Computed values

When the reaction WH2(Cp)* → WH(Cp)* + H* on W(110) is calculated with rev-vdW-DF2, the W–H distance in the transition state, breaking bond is 2.41 angstrom, the magnitude of the TS imaginary frequency with the slab atoms held fixed is 396 cm-1, the net QTAIM charge on the adsorbate in the transition state is -0.51 e and the ZPE difference between transition state and initial state is -0.08 eV.